| formula | case | method | remark | result |
|---|---|---|---|---|
| substrate-free ZrO₂ film with a thickness of 6 cation layers, cut parallel to the (001) plane of the polar Pca21 crystal | polar axis c, with 2 H2O taken up on each face per 27 Å² cell, faces named by its polarization as cut | r2SCAN+rVV10 | this method missed its lab check; the film left that phase as it relaxed, and what it became depends on the search; rough, as the bare film leaves this phase | total-energy change on adsorption per H₂O added to the pristine slab (negative if stabilizing) -1.685 eV |
| slab model of the tetragonal Hf₀.₅Zr₀.₅O₂ (100) surface (P42/nmc, free-standing, 8 cation layers) | indexed on a 3.6 × 3.6 × 5.2 Å cell, Hf and Zr in alternate planes, with 1 × (O replaced by NH) on each face per 37 Å² cell | PBEsol on r2SCAN+rVV10 geometries | not checked against measurements; the film left that phase as it relaxed, and what it became depends on the search; rough, as the bare film leaves this phase | substitution energy relative to the clean slab, per O replaced by NH, with NH₃ as reactant and H₂O as by-product (negative if exothermic) 1.113 eV |